Computed values

With harmonic transition-state theory on r²SCAN+rVV10//rev-vdW-DF2, we obtain for *SiHCl → *SiCl + *H on the Ni/Si-terminated NiSi(111) facet (remark: the same calculation in rev-vdW-DF2 missed its lab check on barriers; the saddle is mainly another motion than the bond's breaking) a log10 of the rate constant of the forward reaction in s⁻¹ at 200 °C of 9.9, a log10 of the rate constant of the forward reaction in s⁻¹ at 300 °C of 10.3, a log10 of the rate constant of the forward reaction in s⁻¹ at 400 °C of 10.7 and a log10 of the reverse rate constant in s⁻¹ at 300 °C, per site at unit coverages of 1.2.